Task: estimate the r2SCAN+rVV10 result for wurtzite GaN with 16.7% Yb on the cation sublattice (unstressed, disorder represented by a single Ga40Yb8N48 quasirandom cell) (remark: not checked against measurements).
Answer: √(C33^D/ρ) 6.67 km s⁻¹

Task: estimate the PBE0-D3(BJ)/SMD//B3LYP-D4 with no outer waters and a literature proton hydration energy result for the reaction [Fe(C6H6O7)(H2O)4]⁺ ⇌ [Fe(C6H5O7)(H2O)3] + H2O + H⁺ in aqueous solution (ligand, in any protonation state: citrate) (remark: the same calculation in ωB97M-V/SMD missed its lab check; the method's mean absolute error on like measurements is 4.1 log units).
Answer: acid ionization constant (pK_a) at 25 °C -1.6